{"compound": "a-InGaZnO4 (cooling rate 270 K/ps)", "system": "O atom (neighbours Ga at 1.91 Å (which has 4 O), In at 2.17 Å (6 O), In at 2.20 Å (5 O), In at 2.27 Å (6 O)), no defects, quench #6, broadening = 1 eV, energy calibrated to expt. ZnO peak", "method": "r2SCAN with a full core hole", "remark": "not checked against measurements; a learned potential made the glass", "oxygen K-edge photoabsorption cross section at peak 1 of 4 [Mb]": 1.44, "X-ray absorption cross-section σ at the 2nd of 4 O K-edge peaks [Mb]": 0.56, "maximum cross-section of the 3rd of 4 peaks in the O K-edge absorption spectrum [Mb]": 0.87, "O K-edge NEXAFS peak height (absolute cross section, 4th of 4 peaks) [Mb]": 0.72}